Calculated properties

When [Co(NO₂)(H₂O)₄]⁺(aq) (distorted octahedral, quartet, ligand bound by 2 O; ligand, in any protonation state: nitrite) is calculated with B3LYP-D4/C-PCM with no outer waters, the bond length from Co to the ligand's O is 2.174 Å, the shortest bond length from Co to water is 2.102 Å and the longest bond length from Co to water is 2.107 Å.